Simulation summary

Calculations on Na on Al's site in wurtzite AlN [P63mc] (charge +1, spin 3/2, about C3v symmetry, nucleus: N with 3 Al at 1.88 to 1.91 Å and 1 Na at 2.19 Å, with the most spin, mean of 3 alike) with DD-PBE0 on HSE06 geometries yield an isotropic hyperfine parameter A_iso of ¹⁴N of 6.09 MHz, a dipolar hyperfine coupling T of ¹⁴N (A∥ = A_iso + 2T) of 11.4 MHz, a CQ(¹⁴N) of 5.11 MHz and a Voronoi atomic spin population ρ of 0.724 electrons.
With DD-PBE0 on HSE06 geometries, we obtain for a pair made of a Cd atom occupying a Ga lattice site and a F atom occupying a N lattice site in GaN (charge 0, spin 1/2, about C1 symmetry, nucleus: N with 4 Ga at 1.95 to 1.96 Å, 1.96 Å from the atom with the most spin) (remark: this charge is never the stable one) an isotropic hyperfine parameter A_iso of ¹⁴N of 12.2 MHz, a dipolar hyperfine coupling T of ¹⁴N (A∥ = A_iso + 2T) of 1.46 MHz, a CQ(¹⁴N) of 0.17 MHz and a Voronoi atomic spin population ρ of 0.030 electrons.
With HSE, we obtain for Re on Si's site in β-Si3N4 [P63/m] (charge +2, spin 1/2, about Cs symmetry, nucleus: N with 2 Si at 1.77 to 1.79 Å and 1 Re at 1.85 Å, 1.85 Å from the atom with the most spin) an isotropic hyperfine parameter A_iso of ¹⁴N of -4.24 MHz, a dipolar hyperfine coupling T of ¹⁴N (A∥ = A_iso + 2T) of 2.26 MHz, a CQ(¹⁴N) of 0.83 MHz, a nuclear quadrupole coupling asymmetry η of 0.20, a Voronoi atomic spin population ρ of 0.021 electrons and a s-orbital spin population in the atom's PAW sphere of -0.001 electrons.